Computed values

InGaZnO4 in the amorphous state, O atom (neighbours Ga at 1.83 Å (which has 4 O), Zn at 2.07 Å (5 O), In at 2.25 Å (6 O)), quenched sample no. 5, free of defects, convolved with a 1 eV broadening function, energies calibrated on the observed peak of ZnO
functional: LAK with a full core hole on r²SCAN geometries
remark: not checked against measurements; a learned potential made the glass
O K-edge absorption cross section at the 1st of 3 peaks: 1.19 Mb
O K-edge XAS intensity at the top of peak 2 of 3 (as a cross section): 0.63 Mb
O K-edge XANES intensity at the top of peak 3 of 3 (as a cross section): 0.33 Mb

amorphous oxide of In and Ga in the atomic ratio 3:1, O atom (neighbours Ga at 1.91 Å (which has 4 O), In at 2.18 Å (5 O), In at 2.29 Å (6 O), In at 2.36 Å (6 O); 3.76 Å from the defect) at an O vacancy (charge +2; the missing O was bonded to 2 In and 2 Ga; nearest metals In at 2.2 Å, Ga at 2.4 Å, In at 2.5 Å, Ga at 2.6 Å and Ga at 3.4 Å), broadening of 1 eV, energy axis shifted so the ZnO peak matches experiment
functional: LAK with a full core hole on r²SCAN geometries
remark: not checked against measurements; a learned potential made the glass; includes a lasting rearrangement of the glass
O K-edge absorption cross section at the 1st of 3 peaks: 1.35 Mb
O K-edge XAS intensity at the top of peak 2 of 3 (as a cross section): 0.71 Mb
O K-edge XANES intensity at the top of peak 3 of 3 (as a cross section): 0.46 Mb